DFT results

| Crystal | Space group | experiment | Functional | Remark | ΔHf [eV atom⁻¹] |
|---|---|---|---|---|---|
| CuNiSr2 | R3m, rhombohedral | - | DFT-LDA | - | -0.07 |
| TiWTa2 | Fm-3m, cubic | - | RPA@r2SCAN | - | 0.00 |
| InAgY4 | P4/mmm, tetragonal | - | MACE-MPA-0 (machine-learned potential) | - | -0.27 |
| KHBr2 | R-3m, rhombohedral | - | DFT (PBEsol) | - | -1.13 |
| BiSnHgSb | I2_12_12_1, orthorhombic | - | AM05 | - | 0.06 |
| monoclinic BiBa2SbO6 | - | - | DFT-LDA | doubtful: it includes the strain energy of another functional's geometry | -2.44 |
| BiSrS2Cl | C2/m, monoclinic | - | WC | - | -1.45 |
| Cd3MgS3Se | Cm, monoclinic | - | BEEF-vdW | - | -0.86 |
| In3AlN2As2 | R3m | - | PET-OMat-S (machine-learned potential) | - | 0.00 |
| BiGaS2 | P2/c, monoclinic | - | HSE06 hybrid DFT | doubtful: it includes the strain energy of another functional's geometry | -0.45 |
| WLaN3 | Pmc2_1, orthorhombic | - | DFT (PBEsol) | - | -1.13 |
| Ag5Pt2 | C2/m, monoclinic | - | HSE06 hybrid DFT | - | -0.01 |
| AgLi2SbS4 | I-42m, tetragonal | - | DFT (PBEsol) | - | -0.61 |
| CuMo | P6_3/mmc, hexagonal | - | r2SCAN+SOC | - | 1.05 |
| RbTlSb2S4 | C2 | - | DFT-LDA | doubtful: it includes the strain energy of another functional's geometry | -0.55 |
| Zn3Cd3MgSe7 | R3m, rhombohedral | - | DFT (PBEsol) | - | -0.68 |
| In4NiCoY2 | Amm2, orthorhombic | - | SOGGA11 | - | -0.46 |
| Sc2Al3Ge | R-3m | - | r2SCAN meta-GGA | - | -0.54 |
| ZnRh2Ge | P4/mmm, tetragonal | - | DFT-LDA | - | -0.50 |
| GaZn2AgBa | Imm2, orthorhombic | - | AM05 | doubtful: it includes the strain energy of another functional's geometry | -0.22 |
| Hf3Ba3Sb5P | Cm, monoclinic | - | DFT (PBEsol) | - | -0.81 |
| WTlOI2Br2 | C2/m | - | optB86b-vdW | doubtful: it includes the strain energy of another functional's geometry | -1.07 |
| CuYSrSe3 | Cmcm, orthorhombic | - | HSE06 hybrid DFT | - | -1.79 |
| Sc4B2SbTe | P-6m2, hexagonal | - | SevenNet-0 (machine-learned potential) | - | -0.66 |
| In2NiIrMg4 | P-6m2, hexagonal | - | DFT (PBEsol) | - | -0.22 |
| WMoNb4C2N4 | Cm, monoclinic | - | HSE06 hybrid DFT | - | -0.74 |
| PbGe2 | I41/amd | - | HSE06 hybrid DFT | doubtful: it includes the strain energy of another functional's geometry | 0.23 |
| WRuNi2 | P4/mmm | - | MS-B86bl | - | -0.03 |
| Al3GaN2P2 | Cmm2 | - | r2SCAN+SOC | doubtful: it includes the strain energy of another functional's geometry | -0.74 |
| Y2MgTe4 | R-3m, rhombohedral | - | PET-MAD-S 1.6+D3(BJ) (machine-learned potential) | - | -1.46 |
| FeP2 | I4/mcm | FeP2 (Pnnm): formation enthalpy -46 kcal/mol, or -0.665 eV/atom (298 K) | r2SCAN meta-GGA | - | 0.10 |
| In2Sc2YN5 | I4/mmm, tetragonal | - | HSE06 hybrid DFT | - | -1.04 |